Within r2SCAN meta-GGA, samarium indium telluride (SmIn4Te5) (space group No. 166) (remark: 4f moments left out) is found to have a net moment of 0.0 μB/atom.

Within r2SCAN meta-GGA, nickel rhodium selenide (NiRhSe2) (space group No. 164) is found to have a largest atomic moment of 0.96 μB, a magnetisation of 0.18 T, a size of the spin polarisation at Fermi level of 96 % and a lead of parallel spins over the best other order of 53 meV per magnetic atom.

PbV3O10P (space group No. 33) was studied in r2SCAN+U (remark: the magnetic order is undecided), where its largest atomic moment equals 0.78 μB and its magnetisation equals 0.11 T.

vanadium(II) sulfide (space group No. 62) was studied in DFT (PBE), where its net moment equals 0.0 μB/atom.

Within r2SCAN meta-GGA, intermetallic NbMn2Fe4Ga6 (space group No. 71) is found to have a largest atomic moment of 2.83 μB, a magnetisation of 0.85 T, a size of the spin polarisation at Fermi level of 22 % and a lead of parallel spins over the best other order of 29 meV per magnetic atom.

MnN2O2Cl4 (space group C2/m) was studied in r2SCAN+rVV10, where its energy of formation equals -0.6 eV/atom.

ThGa2 (space group P6/mmm) was studied in r2SCAN meta-GGA, where its net moment equals 0.0 μB/atom.

Within HSE06 hybrid DFT, cobalt manganese telluride (CoMn3Te4) (space group No. 111) is found to have a calculated least direct gap of 1.96 eV.